monoclinic SiWO5 [Pm], biaxial ε∥ = +0.5%, (001) plane by rev-vdW-DF2 (remark: doubtful) → mh* (harmonic average over directions) 4.799 m₀
trigonal Fe3CoMn2 [P3m1] by DFT (PBEsol) → formation energy per atom 0.0 eV per atom
orthorhombic MgZn2Se3 [Imm2], +1.5% strain applied along the [001] axis by DFT (PBEsol) → mean atomic volume 24 Å³/atom
tetragonal AlNb [P4/mmm] by WC → calculated band gap 0.0 eV
rhombohedral Y2ScGaN4 [R-3m] by DFT (PBE) → formation energy per atom -1.3 eV per atom
orthorhombic SnSi11 [C222] by PET-OMat-S (machine-learned potential) (remark: without LO-TO splitting) → top zone-centre optical mode 348 cm-1
rhombohedral Mn2Co4GaSi [R-3m] by r2SCAN meta-GGA (remark: doubtful: it includes the strain energy of another functional's geometry) → formation energy per atom -0.4 eV per atom
trigonal ordered Ge0.875Sn0.125 [P3m1], biaxial ε∥ = +1.5%, (0001) plane by DFT (PBE) → lattice parameter a 4.216 Å, lattice constant c 13.54 Å, theoretical density 4.997 g cm⁻³, avg. NN distance rNN 2.527 Å, shortest Sn–X distance (X in the first shell) 2.630 Å, maximum first-shell Sn–neighbour separation r_max 2.699 Å
ZrPtS4, freestanding sheet, ΔL/L0 = +2% along the in-plane direction orthogonal to a shortest lattice vector, other dimensions clamped by GFN1-xTB (tight binding) → strain-induced change in total energy 1.773 meV/atom, uniaxial membrane stress (negative in compression) 0.783 N/m
Na2H2OTe [Pm] by DFT (PBEsol) → d_avg (Na site to first-shell neighbours) 2.464 Å
zinc blende CdSe [F-43m], biaxial ε∥ = -1%, (001) plane by DFT (PBE) (remark: without LO-TO splitting) → top zone-centre optical mode 161 cm-1 [experimental value: unstrained CdSe (zincblende, F-43m): zone-centre TO phonon 169 cm⁻¹ (300 K)]
trigonal CuGaSe2 [P3m1] by DFT (PBEsol) → formation energy per atom -0.4 eV per atom [experimental value: CuGaSe2 (I-42d): formation enthalpy -316.6 kJ/mol, or -0.8203 eV/atom]
monoclinic GeSiN2O [Cm], biaxial ε∥ = -1.5%, (001) plane by DFT (PBEsol) → strain-induced change in total energy 4.682 meV/atom, average in-plane stress (tensile positive) -4.036 GPa
CoPt4Pd3Si8 [Pm], +3.6% uniaxial strain along [100] by r2SCAN meta-GGA → mean atomic volume 15 Å³/atom
Mg3SSeTe [Imm2] by DFT (PBE) → calculated band gap 1.9 eV
hexagonal TiMoN2 [P-6m2], +1% strain applied along the [0001] axis by DFT (PBE) → calculated band gap 0.0 eV